Computed values

When an O atom (bonded to 3 In; 2.65 Å from the defect) at an O vacancy (charge +2; the missing O was bonded to 1 Ga and 2 Zn; nearest metals Zn at 2.4 Å, Zn at 2.5 Å, Ga at 2.7 Å, In at 2.9 Å and Ga at 3.4 Å) in amorphous oxide with a metal composition of In:Ga:Zn = 5:1:3 is calculated with r2SCAN (remark: such values missed their lab check; a learned potential made the glass), the ¹⁷O quadrupole coupling constant (C_Q) is 5.13 MHz and the quadrupole asymmetry parameter η is 0.66. When an O atom (bonded to 1 Ga and 2 Zn; 3.91 Å from the defect) at an O vacancy holding two H (charge 0; as two H on metals; the missing O was bonded to 1 Ga and 3 Zn; nearest metals Zn at 1.6 Å, Ga at 1.9 Å, Zn at 1.9 Å, Zn at 3.0 Å and Zn at 3.2 Å) in amorphous Ga-Zn oxide (Ga:Zn = 1:2) is calculated with r2SCAN (remark: such values missed their lab check; a learned potential made the glass), the ¹⁷O quadrupole coupling constant (C_Q) is 4.38 MHz and the quadrupole asymmetry parameter η is 0.59. When an O atom (bonded to 2 In and 1 Ga at 1.88 to 2.19 Å) in amorphous oxide with a metal composition of In:Ga:Zn = 3:1:1 (defect-free quenched configuration #3) is calculated with HSE06 on r2SCAN geometries (remark: such values missed their lab check; a learned potential made the glass; the sign means little, as η is near 1), the ¹⁷O quadrupole coupling constant (C_Q) is -3.26 MHz. We ran HSE06 on r2SCAN geometries on an O atom (bonded to 3 In and 1 Zn at 1.95 to 2.23 Å) (the higher in coupling of 2 such) in amorphous oxide with a metal composition of In:Ga:Zn = 10:1:1 (defect-free quenched configuration #2) (remark: such values missed their lab check; a learned potential made the glass) and found that its ¹⁷O quadrupole coupling constant (C_Q) is -0.54 MHz. We ran HSE06 on r2SCAN geometries on an O atom (bonded to 3 Ga at 1.80 to 2.14 Å) (the lower in coupling of 2 such) in amorphous Ga2O3 (defect-free, quenched sample 4) (remark: such values missed their lab check; a learned potential made the glass) and found that its ¹⁷O quadrupole coupling constant (C_Q) is 5.15 MHz. When an O atom (bonded to 1 In, 1 Ga and 1 Zn; 2.87 Å from the defect) at interstitial H (charge -1; as a hydroxyl; nearest metals Ga at 2.4 Å, Zn at 2.6 Å, In at 2.9 Å, Zn at 3.0 Å and Zn at 3.0 Å) in amorphous In-Ga-Zn oxide (In:Ga:Zn = 1:3:2) is calculated with r2SCAN (remark: such values missed their lab check; a learned potential made the glass; metals trap two of the electrons, and in HSE06 such forms are almost never as stable as charge +1; includes a lasting rearrangement of the glass), the ¹⁷O quadrupole coupling constant (C_Q) is 2.62 MHz and the quadrupole asymmetry parameter η is 0.82. When an O atom (bonded to 1 In and 2 Ga at 1.88 to 2.27 Å) in amorphous In-Ga-O with In:Ga = 1:1 (defect-free quenched configuration #3) is calculated with r2SCAN (remark: such values missed their lab check; a learned potential made the glass), the ¹⁷O quadrupole coupling constant (C_Q) is 4.76 MHz and the quadrupole asymmetry parameter η is 0.82. We ran LAK on r2SCAN geometries on an O atom (bonded to 2 In, 1 Ga and 1 Zn; 2.53 Å from the defect) at an O vacancy holding two H (charge 0; as two H on metals; the missing O was bonded to 2 In and 2 Ga; nearest metals Ga at 1.8 Å, In at 2.1 Å, Ga at 2.4 Å, In at 2.5 Å and In at 3.6 Å) in InGaZnO$_{4}$ quenched into the amorphous state at 270 K ps⁻¹ (remark: such values missed their lab check; a learned potential made the glass) and found that its ¹⁷O quadrupole coupling constant (C_Q) is 3.95 MHz. We ran r2SCAN on an O atom (bonded to 1 In and 3 Zn; 3.29 Å from the defect) at an O vacancy (charge +2; the missing O was bonded to 2 In and 2 Zn; nearest metals In at 2.2 Å, Zn at 2.5 Å, Zn at 2.5 Å, In at 2.7 Å and In at 3.2 Å) in amorphous In-Zn-O with In:Zn = 1:3 (remark: such values missed their lab check; a learned potential made the glass; the sign means little, as η is near 1) and found that its ¹⁷O quadrupole coupling constant (C_Q) is -4.33 MHz and its quadrupole asymmetry parameter η is 0.93. We ran HSE06 on r2SCAN geometries on an O atom (bonded to 2 In and 2 Zn at 1.93 to 2.22 Å) in amorphous oxide with a metal composition of In:Ga:Zn = 1:1:2 (defect-free quenched configuration #2) (remark: such values missed their lab check; a learned potential made the glass) and found that its ¹⁷O quadrupole coupling constant (C_Q) is -1.62 MHz. We ran LAK on r2SCAN geometries on an O atom (bonded to 4 Ga; 3.58 Å from the defect) at an O vacancy holding one H (charge -1; as H on metal; the missing O was bonded to 2 Ga and 1 Zn; nearest metals Ga at 1.2 Å, Ga at 1.8 Å, Zn at 2.5 Å, Ga at 3.3 Å and Ga at 3.3 Å) in amorphous Ga-Zn-O with Ga:Zn = 5:1 (remark: such values missed their lab check; a learned potential made the glass; metals trap two of the electrons, and in HSE06 such forms are almost never as stable as charge +1; the sign means little, as η is near 1) and found that its ¹⁷O quadrupole coupling constant (C_Q) is 1.28 MHz. We ran HSE06 on r2SCAN geometries on an O atom (bonded to 4 Zn; 3.40 Å from the defect) at an O vacancy (charge +2; the missing O was bonded to 2 In and 2 Zn; nearest metals Zn at 2.1 Å, In at 2.4 Å, In at 2.5 Å, Zn at 2.5 Å and In at 3.2 Å) in amorphous oxide with a metal composition of In:Ga:Zn = 3:1:2 (remark: such values missed their lab check; a learned potential made the glass) and found that its ¹⁷O quadrupole coupling constant (C_Q) is -2.49 MHz. When an O atom (bonded to 2 Ga and 1 Zn; 3.37 Å from the defect) at interstitial H (charge +1; as a hydroxyl; nearest metals In at 2.5 Å, In at 2.7 Å, Ga at 3.0 Å, In at 3.2 Å and In at 3.3 Å) in amorphous oxide with a metal composition of In:Ga:Zn = 1:4:1 is calculated with HSE06 on r2SCAN geometries (remark: such values missed their lab check; a learned potential made the glass; the sign means little, as η is near 1), the ¹⁷O quadrupole coupling constant (C_Q) is 3.92 MHz. When an O atom (bonded to 1 In, 2 Ga and 1 Zn at 1.91 to 2.62 Å) in amorphous In-Ga-Zn oxide (In:Ga:Zn = 2:1:1) (defect-free, quenched sample 6) is calculated with LAK on r2SCAN geometries (remark: such values missed their lab check; a learned potential made the glass), the ¹⁷O quadrupole coupling constant (C_Q) is 2.75 MHz. When an O atom (neighbours Zn at 1.93 Å (which has 4 O), In at 2.09 Å (5 O), In at 2.14 Å (6 O); 2.01 Å from the defect) at an O vacancy (charge +2; the missing O was bonded to 2 In and 2 Zn; nearest metals Zn at 1.8 Å, In at 2.3 Å, Zn at 2.9 Å, In at 2.9 Å and Zn at 3.2 Å) in amorphous oxide with a metal composition of In:Ga:Zn = 2:1:2 is calculated with r2SCAN (remark: such values missed their lab check; a learned potential made the glass), the ¹⁷O quadrupole coupling constant (C_Q) is 6.18 MHz and the quadrupole asymmetry parameter η is 0.24. When an O atom (bonded to 4 In; 3.34 Å from the defect) at interstitial H (charge -1; as H on metal; nearest metals Zn at 1.6 Å, In at 2.1 Å, Ga at 2.7 Å, In at 2.8 Å and In at 3.3 Å) in amorphous oxide with a metal composition of In:Ga:Zn = 2:2:1 is calculated with r2SCAN (remark: such values missed their lab check; a learned potential made the glass; usually not the lowest form at this charge; includes a lasting rearrangement of the glass), the ¹⁷O quadrupole coupling constant (C_Q) is -2.59 MHz and the quadrupole asymmetry parameter η is 0.59. We ran LAK on r2SCAN geometries on an O atom (bonded to 4 In; 2.40 Å from the defect) at an O vacancy holding one H (charge +1; as H on metal; the missing O was bonded to 3 In; nearest metals In at 2.0 Å, In at 2.5 Å, Zn at 2.8 Å, In at 2.9 Å and In at 3.3 Å) in amorphous oxide with a metal composition of In:Ga:Zn = 4:2:3 (remark: such values missed their lab check; a learned potential made the glass) and found that its ¹⁷O quadrupole coupling constant (C_Q) is 2.63 MHz. When an O atom (bonded to 4 In; 2.82 Å from the defect) at an O vacancy holding two H (charge 0; as two H on metals; the missing O was bonded to 3 In and 1 Zn; nearest metals In at 2.1 Å, In at 2.1 Å, In at 2.1 Å, In at 3.3 Å and In at 3.8 Å) in amorphous oxide with a metal composition of In:Ga:Zn = 4:1:1 is calculated with r2SCAN (remark: such values missed their lab check; a learned potential made the glass; includes a lasting rearrangement of the glass; the sign means little, as η is near 1), the ¹⁷O quadrupole coupling constant (C_Q) is -1.97 MHz and the quadrupole asymmetry parameter η is 0.90. When an O atom (bonded to 4 In; 3.21 Å from the defect) at an O vacancy (charge 0; the missing O was bonded to 3 In; nearest metals In at 1.7 Å, In at 1.8 Å, In at 2.8 Å, In at 3.3 Å and In at 3.7 Å) in amorphous In-Zn-O with In:Zn = 2:1 is calculated with HSE06 on r2SCAN geometries (remark: such values missed their lab check; a learned potential made the glass; the sign means little, as η is near 1), the ¹⁷O quadrupole coupling constant (C_Q) is -2.10 MHz. When an O atom (bonded to 1 In and 3 Zn; 3.56 Å from the defect) at interstitial H (charge -1; as a hydroxyl; nearest metals Zn at 2.2 Å, Zn at 2.4 Å, Zn at 2.4 Å, Ga at 2.6 Å and In at 2.9 Å) in amorphous oxide with a metal composition of In:Ga:Zn = 1:1:4 is calculated with HSE06 on r2SCAN geometries (remark: such values missed their lab check; a learned potential made the glass; it may ionize in a larger cell; metals trap two of the electrons, and in HSE06 such forms are almost never as stable as charge +1), the ¹⁷O quadrupole coupling constant (C_Q) is -2.57 MHz. When an O atom (bonded to 2 Ga and 1 Zn; 3.24 Å from the defect) at interstitial H (charge +1; as a hydroxyl; nearest metals Ga at 2.3 Å, Zn at 2.6 Å, Ga at 2.7 Å, Zn at 2.9 Å and Zn at 3.1 Å) in amorphous Ga-Zn-O with Ga:Zn = 1:5 is calculated with HSE06 on r2SCAN geometries (remark: such values missed their lab check; a learned potential made the glass), the ¹⁷O quadrupole coupling constant (C_Q) is 5.60 MHz. We ran LAK on r2SCAN geometries on an O atom (bonded to 3 Ga at 1.83 to 1.90 Å) in amorphous In-Ga-O with In:Ga = 1:5 (defect-free quenched configuration #1) (remark: such values missed their lab check; a learned potential made the glass) and found that its ¹⁷O quadrupole coupling constant (C_Q) is 5.85 MHz. When an O atom (bonded to 1 In, 1 Ga and 1 Zn; to 2 In, 1 Ga and 1 Zn without the defect; 3.47 Å from the defect) at interstitial H (charge -1; as a hydroxyl; nearest metals Zn at 2.4 Å, Zn at 2.7 Å, In at 2.7 Å, In at 2.7 Å and In at 2.8 Å) in amorphous In-Ga-Zn oxide (In:Ga:Zn = 1:3:6) is calculated with r2SCAN (remark: such values missed their lab check; a learned potential made the glass; metals trap two of the electrons, and in HSE06 such forms are almost never as stable as charge +1; includes a lasting rearrangement of the glass), the ¹⁷O quadrupole coupling constant (C_Q) is 4.41 MHz and the quadrupole asymmetry parameter η is 0.63. When an O atom (bonded to 2 In and 2 Ga at 1.86 to 2.51 Å) in amorphous In-Ga-Zn oxide (In:Ga:Zn = 3:2:1) (defect-free, quenched sample 1) is calculated with r2SCAN (remark: such values missed their lab check; a learned potential made the glass), the ¹⁷O quadrupole coupling constant (C_Q) is 3.62 MHz and the quadrupole asymmetry parameter η is 0.47.